Simulation summary

According to r2SCAN+rVV10, InSb2Te (space group P4/mmm) has a shear modulus of 23 GPa and a Young's modulus of 60 GPa.
At the r²SCAN level, Ac2Ag5Zn5 (space group Pmmm) shows a shear modulus of 30 GPa and a Young's modulus of 80 GPa.
At the r²SCAN level, Y2InSe (space group P63/mmc) shows a shear modulus of 34 GPa and a Young's modulus of 87 GPa.
At the r²SCAN level, CuInSiSe<sub>4</sub> (space group #82) shows a shear modulus of 21 GPa and a Young's modulus of 53 GPa.
According to r²SCAN, ZnAlPSe (space group #25) has a shear modulus of 39 GPa and a Young's modulus of 100 GPa.
According to r²SCAN, the hafnium tungsten molybdenum boride Hf<sub>3</sub>W<sub>2</sub>MoB<sub>4</sub> (space group #38) has a shear modulus of 175 GPa and a Young's modulus of 425 GPa.
At the r2SCAN+D4 level, BiTeI (space group #156) shows a shear modulus of 11 GPa and a Young's modulus of 27 GPa.
At the r2SCAN+U level, the bismuth nickel oxide Bi<sub>2</sub>NiO<sub>6</sub> (space group #162) shows a shear modulus of 52 GPa and a Young's modulus of 138 GPa.
According to r²SCAN, the calcium manganese selenide CaMnSe<sub>2</sub> (space group #115) has a shear modulus of 7 GPa and a Young's modulus of 20 GPa.
According to r²SCAN, Sc2InS (space group R-3m) has a shear modulus of 46 GPa and a Young's modulus of 116 GPa.
According to r²SCAN, the Ti-W compound TiW<sub>8</sub> (space group #139) has a shear modulus of 145 GPa and a Young's modulus of 373 GPa.
According to r2SCAN+rVV10, Ba<sub>5</sub>Sb<sub>3</sub>O (space group #140) has a shear modulus of 21 GPa and a Young's modulus of 52 GPa.